Simulation summary

According to r²SCAN+rVV10 with HSE06 band edges, Pm-3m YPt3(100) on Pnma SrZrO3(010) (remark: this method failed a lab check: a barrier's change between two metals on one substrate) has a φBn of 1.47 eV and a φBp of 3.83 eV.
According to r²SCAN+rVV10 with HSE06 band edges, Fm-3m Ag(110) on I4/mcm SrS2(100), fit 3 (remark: this method failed a lab check: a barrier's change between two metals on one substrate) has a φBn of 1.32 eV and a φBp of 1.06 eV.
According to r²SCAN+rVV10 with HSE06 band edges, the tantalum diboride (0001)/tin monoxide (001) interface (remark: this method failed a lab check: a barrier's change between two metals on one substrate) has a φBn of -0.0761 eV and a φBp of 0.318 eV.
At the r²SCAN+rVV10 with HSE06 band edges level, the hexagonal niobium nitride (10-10)/magnesium niobate (100) interface, fit 2 (remark: this method failed a lab check: a barrier's change between two metals on one substrate) shows a φBn of 3.35 eV and a φBp of 1.83 eV.
At the r²SCAN+rVV10 with HSE06 band edges level, the α-W(110)/cubic gallium nitride (110) interface (remark: this method failed a lab check: a barrier's change between two metals on one substrate) shows a φBn of 0.302 eV and a φBp of 2.70 eV. When W on GaN is measured, the Schottky barrier for electrons is 0.8 eV.
According to r²SCAN+rVV10 with HSE06 band edges, Im-3m Nb(110) on C2/c Y2SiO5(20-1) (remark: this method failed a lab check: a barrier's change between two metals on one substrate) has a φBn of 2.02 eV and a φBp of 4.54 eV.
According to r²SCAN+rVV10 with HSE06 band edges, the erbium(10-11)/sodium tetrafluoroaluminate (010) interface (remark: this method failed a lab check: a barrier's change between two metals on one substrate; 4f levels left out) has a φBn of 1.16 eV and a φBp of 8.13 eV.
At the r²SCAN+rVV10 with HSE06 band edges level, P-3m1 HfTe2(0001) on P-3m1 Ba5Ta4O15(0001) (remark: this method failed a lab check: a barrier's change between two metals on one substrate) shows a φBn of 2.87 eV and a φBp of 1.48 eV.
At the r²SCAN+rVV10 with HSE06 band edges level, the cobalt aluminide (110)/silver cobalt oxide (10-10) interface (remark: this method failed a lab check: a barrier's change between two metals on one substrate) shows a φBn of 1.26 eV and a φBp of 1.53 eV.
At the r²SCAN+rVV10 with HSE06 band edges level, P4/mmm TiAl(101) on P-3m1 MgBe2N2(0001), fit 3 (remark: this method failed a lab check: a barrier's change between two metals on one substrate) shows a φBn of 3.03 eV and a φBp of 2.40 eV.
At the r²SCAN+rVV10 with HSE06 band edges level, P-6m2 WC(10-10) on P63mc BeO(11-20) (remark: this method failed a lab check: a barrier's change between two metals on one substrate) shows a φBn of 5.00 eV and a φBp of 4.60 eV.
According to r²SCAN+rVV10 with HSE06 band edges, rhodium ditelluride/single-layer hafnium diselenide (remark: this method failed a lab check: a barrier's change between two contacts, against spectra) has a φBn of 0.338 eV and a φBp of 0.799 eV.
At the r²SCAN+rVV10 with HSE06 band edges level, the TiAlN2(001) [rock salt (100)]/boron subarsenide (10-11) interface (remark: this method failed a lab check: a barrier's change between two metals on one substrate) shows a φBn of 1.68 eV and a φBp of 1.71 eV.
At the r²SCAN+rVV10 with HSE06 band edges level, the NbRh3(100)/arsenic telluride (001) interface (remark: this method failed a lab check: a barrier's change between two metals on one substrate) shows a φBn of -0.0583 eV and a φBp of 0.723 eV.
According to r²SCAN+rVV10 with HSE06 band edges, Fm-3m Al(110) on Cmc21 HfGeTe4(010) (remark: this method failed a lab check: a barrier's change between two metals on one substrate) has a φBn of 0.656 eV and a φBp of -0.00422 eV.
According to r²SCAN+rVV10 with HSE06 band edges, the gold(100)/bismuth indate (110) interface (remark: this method failed a lab check: a barrier's change between two metals on one substrate) has a φBn of 2.10 eV and a φBp of 1.73 eV.
At the r²SCAN with HSE06 band edges level, MnSi on Ge(111) shows a φBn of 0.606 eV and a φBp of 0.0469 eV.
According to r²SCAN+rVV10 with HSE06 band edges, the palladium(110)/trigonal lanthanum oxide (01-11) interface (remark: this method failed a lab check: a barrier's change between two metals on one substrate) has a φBn of 2.82 eV and a φBp of 2.45 eV.
According to r²SCAN+rVV10 with HSE06 band edges, the Mo2GaC(10-12)/barium hexafluoronickelate(IV) (11-20) interface (remark: this method failed a lab check: a barrier's change between two metals on one substrate) has a φBn of 0.484 eV and a φBp of 3.50 eV.
At the r²SCAN+rVV10 with HSE06 band edges level, the yttrium dihydride (111)/cubic zirconia(111) interface, fit 2 (remark: this method failed a lab check: a barrier's change between two metals on one substrate) shows a φBn of 0.270 eV and a φBp of 4.73 eV.
According to r²SCAN+rVV10 with HSE06 band edges, monolayer phosphorene on V(110) (remark: the sheet didn't stay whole; this method failed a lab check: a barrier's change between two contacts, against spectra) has a φBn of 0.803 eV and a φBp of 0.715 eV.
According to r²SCAN+rVV10 with HSE06 band edges, the Co2MnSi(110)/Ba2ZnO3(001) interface (remark: this method failed a lab check: a barrier's change between two metals on one substrate) has a φBn of 1.41 eV and a φBp of 3.05 eV.
At the r²SCAN+rVV10 with HSE06 band edges level, the rhenium(0001)/Ba3P2O8(0001) interface (remark: this method failed a lab check: a barrier's change between two metals on one substrate) shows a φBn of 2.66 eV and a φBp of 4.40 eV.
According to r²SCAN+rVV10 with HSE06 band edges, the palladium monotelluride (10-11)/arsenic triselenide (010) interface (remark: this method failed a lab check: a barrier's change between two metals on one substrate) has a φBn of 0.931 eV and a φBp of 1.03 eV.
At the r²SCAN+rVV10 with HSE06 band edges level, the aluminum(100)/zinc gallium telluride (100) interface (remark: this method failed a lab check: a barrier's change between two metals on one substrate) shows a φBn of 0.675 eV and a φBp of 0.864 eV.
According to r²SCAN+rVV10 with HSE06 band edges, the iron carbide (010)/tetragonal germanium dioxide (101) interface (remark: this method failed a lab check: a barrier's change between two metals on one substrate) has a φBn of 0.479 eV and a φBp of 3.27 eV.
At the r²SCAN+rVV10 with HSE06 band edges level, the molybdenum(111)/molybdenum diselenide (0001) interface (remark: this method failed a lab check: a barrier's change between two metals on one substrate) shows a φBn of 0.562 eV and a φBp of 0.839 eV.
At the r²SCAN+rVV10 with HSE06 band edges level, I4/mmm Pt2Si(112) on F-43m BP(110) (remark: this method failed a lab check: a barrier's change between two metals on one substrate) shows a φBn of 1.07 eV and a φBp of 0.876 eV.
According to r²SCAN+rVV10 with HSE06 band edges, the molybdenum phosphide (10-10)/calcium pyrovanadate (101) interface (remark: this method failed a lab check: a barrier's change between two metals on one substrate) has a φBn of 0.771 eV and a φBp of 3.74 eV.
At the r²SCAN+rVV10 with HSE06 band edges level, the yttrium monosilicide (010)/magnesium tantalate (101) interface (remark: this method failed a lab check: a barrier's change between two metals on one substrate) shows a φBn of 0.487 eV and a φBp of 3.96 eV.
According to r²SCAN+rVV10 with HSE06 band edges, the titanium nitride (100)/magnesium germanium phosphide (101) interface (remark: this method failed a lab check: a barrier's change between two metals on one substrate) has a φBn of 1.07 eV and a φBp of 1.02 eV.
At the r²SCAN+rVV10 with HSE06 band edges level, the aluminum fluoride (10−10) (rhombohedral trifluoride type)/CuPd(110) interface shows a φBn of 2.72 eV.